{"formula": "Si2CO6", "sg": "C222", "xc": "MACE-MPA-0 (machine-learned potential)", "remark": "without LO-TO splitting", "highest Γ-point phonon frequency [cm⁻¹]": 1206}
{"formula": "Ca2GeSb2", "sg": "Cmc21, orthorhombic", "xc": "PBEsol", "V/N [Å³ per atom]": 28.1}
{"formula": "Ba2Pd2Ag", "sg": "C2/c, monoclinic", "case": "on the lattice of Sr2Pd2Ag", "xc": "PBEsol", "D(E) averaged from about 0.2 eV below to about 0.2 eV above E_F [states/eV per atom]": 0.466, "modulus of rigidity (Hill average) [GPa]": 21.73, "VRH Young's modulus [GPa]": 59.27, "ν_H": 0.364, "v_L (polycrystal) [km/s]": 3.476, "transverse acoustic velocity v_T in polycrystalline form [km/s]": 1.608}
{"formula": "Ba2WGaO6", "sg": "Fm-3m", "xc": "rSCAN", "D(E) averaged from about 0.2 eV below to about 0.2 eV above E_F [states/eV per atom]": 0.652}
{"formula": "Mg2Fe3Ge", "sg": "R-3m, rhombohedral", "xc": "MS0", "D(E) averaged from about 0.2 eV below to about 0.2 eV above E_F [states/eV per atom]": 0.607, "spin polarisation near the Fermi level [%]": -46.45, "maximum local spin moment [μB]": 2.099}
{"formula": "BaAgNiAl5", "sg": "C2/m, monoclinic", "case": "+0.75% uniaxial strain along [010]", "xc": "PET-MAD-S 1.6 (machine-learned potential)", "energy relative to the unstrained structure [meV per atom]": 0.342, "uniaxial stress σ (positive in tension) [GPa]": 0.757}
{"formula": "ordered PbS0.25Se0.5Te0.25", "sg": "C2/m, monoclinic", "xc": "PBEsol", "remark": "doubtful", "harmonic average of the effective mass of holes over crystal directions [m_0]": 0.110}
{"formula": "Ba3Al3CdAu4", "sg": "Cm, monoclinic", "xc": "r2SCAN", "D(E) averaged from about 0.4 eV below to about 0.4 eV above E_F [states/eV per atom]": 0.427}